First-principles data

## Ni5Au3 (Cmmm)
PBEsol+DMFT results
calculated bandgap energy: 0.00 eV

## tetragonal MgIn₂S₄ (I422, tetragonal), under an applied pressure of 4 GPa
M11 results
calculated bandgap energy: 6.56 eV